First-principles data

PBE0-D3(BJ)//ωB97X-D3(BJ) gives the gas-phase dissociation NbOCl2 → NbCl2 + O (remark: not checked against measurements) a bond dissociation energy at 0 K of 7.11 eV.

CCSD(T)//ωB97X-D3(BJ) gives the gas-phase dissociation PtCl2(CO) → PtCl2 + CO (remark: not checked against measurements) a bond dissociation energy at 0 K of 1.57 eV.

r²SCAN-D4//ωB97X-D3(BJ) predicts that the dissociation of BH2Br into BH2 and Br in the gas phase (remark: not checked against measurements) has a bond dissociation energy at 0 K of 4.50 eV.

r²SCAN-D4//ωB97X-D3(BJ) predicts that InCl3(CO) → InCl3 + CO (gas phase) (remark: not checked against measurements) has a bond dissociation energy at 0 K of 0.38 eV.

ωB97M-V//ωB97X-D3(BJ) predicts that the gas-phase dissociation ReO2F → ReOF + O (remark: not checked against measurements) has a bond dissociation energy at 0 K of 6.72 eV.

ωB97M-V//ωB97X-D3(BJ) gives the gas-phase dissociation nPrCOOH → CH2C(O)OH + C2H5 (parent molecule: butyric acid) (remark: not checked against measurements) a bond dissociation energy at 0 K of 3.62 eV.

r²SCAN-D4//ωB97X-D3(BJ) gives the gas-phase dissociation MoH2Cl → MoHCl + H (remark: not checked against measurements) a bond dissociation energy at 0 K of 2.48 eV.

r²SCAN-D4//ωB97X-D3(BJ) gives the gas-phase dissociation AlH2(NEtMe) → AlH2 + NEtMe (remark: not checked against measurements) a bond dissociation energy at 0 K of 3.73 eV.

r²SCAN-D4//ωB97X-D3(BJ) gives the dissociation of BClI2 into BClI and I in the gas phase (remark: not checked against measurements) a bond dissociation energy at 0 K of 3.24 eV.

r²SCAN-D4//ωB97X-D3(BJ) predicts that the dissociation of CoHF into CoH and F in the gas phase (remark: not checked against measurements) has a bond dissociation energy at 0 K of 4.93 eV.

PBE0-D3(BJ)//ωB97X-D3(BJ) predicts that the gas-phase dissociation SiCl2(OiPr) → SiCl(OiPr) + Cl (remark: not checked against measurements) has a bond dissociation energy at 0 K of 2.86 eV.

r²SCAN-D4//ωB97X-D3(BJ) predicts that the gas-phase dissociation ZnH(CF3) → ZnH + CF3 (remark: not checked against measurements) has a bond dissociation energy at 0 K of 2.91 eV.

r²SCAN-D4//ωB97X-D3(BJ) gives the gas-phase dissociation BF2(NH2) → BF(NH2) + F (remark: not checked against measurements) a bond dissociation energy at 0 K of 7.12 eV.

PBE0-D3(BJ)//ωB97X-D3(BJ) predicts that the gas-phase dissociation WCl(NH2) → WCl + NH2 (remark: not checked against measurements; a ground state's spin is unsure) has a bond dissociation energy at 0 K of 4.12 eV.

ωB97M-V//ωB97X-D3(BJ) predicts that the gas-phase dissociation PCl2(OiPr) → PCl2 + OiPr (remark: not checked against measurements) has a bond dissociation energy at 0 K of 3.86 eV.

PBE0-D3(BJ)//ωB97X-D3(BJ) predicts that Ru(C2H4)(CO) → Ru(C2H4) + CO (gas phase) (remark: not checked against measurements; a ground state's spin is unsure) has a bond dissociation energy at 0 K of 2.05 eV.

PBE0-D3(BJ)//ωB97X-D3(BJ) gives PH(CF3) → PH + CF3 (gas phase) (remark: not checked against measurements) a bond dissociation energy at 0 K of 2.75 eV.

B2GP-PLYP-D3(BJ)//ωB97X-D3(BJ) gives the gas-phase dissociation Ir(MeCp)(cod) → Ir(cod) + MeCp (cod: 1,5-cyclooctadiene) (remark: not checked against measurements) a bond dissociation energy at 0 K of 5.24 eV.

ωB97M-V//ωB97X-D3(BJ) gives the gas-phase dissociation As(OMe)3 → As(OMe)2 + OCH3 (remark: not checked against measurements) a bond dissociation energy at 0 K of 3.26 eV.

B2GP-PLYP-D3(BJ)//ωB97X-D3(BJ) predicts that WCl3(OH) → WCl3 + OH (gas phase) (remark: not checked against measurements) has a bond dissociation energy at 0 K of 4.23 eV.

ωB97M-V//ωB97X-D3(BJ) predicts that the gas-phase dissociation dmbd → CH3CCH2 + CH3CCH2 (parent molecule: 2,3-dimethyl-1,3-butadiene) (remark: not checked against measurements) has a bond dissociation energy at 0 K of 4.61 eV.

r²SCAN-D4//ωB97X-D3(BJ) gives the gas-phase dissociation c-C4H2F4 → C4H2F3 (SMILES F[C]1C=CC1(F)F) + F (parent molecule: 3,3,4,4-tetrafluorocyclobutene) (remark: not checked against measurements) a bond dissociation energy at 0 K of 4.68 eV.

B2GP-PLYP-D3(BJ)//ωB97X-D3(BJ) predicts that the gas-phase dissociation Ga(tBu) → Ga + tBu (remark: not checked against measurements) has a bond dissociation energy at 0 K of 2.20 eV.

PBE0-D3(BJ)//ωB97X-D3(BJ) gives the dissociation of TaF2 into TaF and F in the gas phase (remark: not checked against measurements; a ground state's spin is unsure) a bond dissociation energy at 0 K of 6.65 eV.

B2GP-PLYP-D3(BJ)//ωB97X-D3(BJ) gives the gas-phase dissociation IrCp(C2H4)2 → IrCp(C2H4) + C2H4 (remark: not checked against measurements) a bond dissociation energy at 0 K of 2.28 eV.

ωB97M-V//ωB97X-D3(BJ) predicts that the gas-phase dissociation V(OH) → V + OH (remark: not checked against measurements; a ground state's spin is unsure) has a bond dissociation energy at 0 K of 4.30 eV.

r²SCAN-D4//ωB97X-D3(BJ) predicts that the dissociation of BF2I into BF2 and I in the gas phase (remark: not checked against measurements) has a bond dissociation energy at 0 K of 3.44 eV.

CCSD(T)//ωB97X-D3(BJ) predicts that the gas-phase dissociation n-Si4H10 → SiH3SiHSiH2SiH3 + H (parent molecule: tetrasilane) (remark: not checked against measurements) has a bond dissociation energy at 0 K of 3.65 eV.

r²SCAN-D4//ωB97X-D3(BJ) gives the dissociation of SiOF(OH) into SiO(OH) and F in the gas phase (remark: not checked against measurements) a bond dissociation energy at 0 K of 6.17 eV.

B2GP-PLYP-D3(BJ)//ωB97X-D3(BJ) gives the gas-phase dissociation SiMe3(SMe) → SiMe2(SMe) + CH3 (remark: not checked against measurements) a bond dissociation energy at 0 K of 3.76 eV.

CCSD(T)//ωB97X-D3(BJ) gives the gas-phase dissociation SiCpH2 → SiCpH + H (remark: not checked against measurements) a bond dissociation energy at 0 K of 2.21 eV.

CCSD(T)//ωB97X-D3(BJ) gives the dissociation of SiHFBr2 into SiFBr2 and H in the gas phase (remark: not checked against measurements) a bond dissociation energy at 0 K of 3.93 eV.